Q: What does DFT (PBE) give for Sn5HfC6 in P31m (remark: doubtful: the cell and its end members may not have kept one structure)?
A: The energy relative to the composition-weighted average of SnC and HfC in their P63mc forms is 91.43 meV/atom.

Q: What does DFT (PBE) give for Hf5SnC6 in P-62m (remark: doubtful: the cell and its end members may not have kept one structure)?
A: The energy relative to the composition-weighted average of SnC and HfC in their P63mc forms is 104.8 meV/atom.